Calculated properties

oxygen vacancy near the interface between nitrided SiO$_{2}$ and the polar faces of 4H-SiC, interface 1: nitrided SiO$_{2}$/4H-SiC(0001), Si face, depth into amorphous SiO$_{2}$: 2.0 Å, site coordination: 2 Si
functional: r2SCAN meta-GGA
remark: one site in one model; the carrier is trapped on other atoms nearby; its rebonding leaves an atom further out short of a bond; the same calculation in HSE06 missed its lab check
effective Hubbard correlation energy U of the defect at charge +1: 1.02 eV